AlMg₂Zn (space group P6₃/mmc, no. 194) by HSE → calculated band-gap energy 0.00 eV
Rb₂S₆Tb₃Tl (space group C2/m, no. 12), at 0.5 GPa by HISS (remark: doubtful: the k-points may have missed a band edge, or a crossing of bands) → calculated band-gap energy 3.29 eV
S₁₂WY₆ (space group R3̄, no. 148) by r²SCAN → calculated band-gap energy 0.85 eV
NbSn2Se6 (space group C2/m), at 2 GPa by rVV10 → calculated band-gap energy 0.00 eV
WPt2S3Se3 (space group Cm) by r²SCAN-L → calculated band-gap energy 0.00 eV
C₁₅H₂₆O₃S (space group P1, no. 1) by GW (G₀W₀@HSE06) → calculated band-gap energy 7.46 eV
LiAlTiSe4 (space group I-4) by SCAN → calculated band-gap energy 1.79 eV
BiK₆Na₆Sb₃ (space group Cm, no. 8) by r²SCAN0 → calculated band-gap energy 1.52 eV
NiPtRh₆ (space group Cmmm, no. 65) by HSE → calculated band-gap energy 0.00 eV
iron tribromide (space group R3̄, no. 148), at 1 GPa by HSE → calculated band-gap energy 2.36 eV
In3Al2Sb3As2 (space group Cm), +2% biaxial strain in the (001) plane by revPBE0 → calculated band-gap energy 1.32 eV
MnFe2Al (space group P4/mmm) by HSE → calculated band-gap energy 0.00 eV
Hg₃Se₅Zn₂ (space group Cm, no. 8), +1% uniaxial strain along [100] by HSE → calculated band-gap energy 0.60 eV
BrClGa₂O₂ (space group Pmm2, no. 25) by QSGW → calculated band-gap energy 5.79 eV
Mg₃Pd₁₂W (space group P4/mmm, no. 123), at 12 GPa by HSE → calculated band-gap energy 0.00 eV
NOTi₄ (space group I4₁md, no. 109) by HSE → calculated band-gap energy 0.00 eV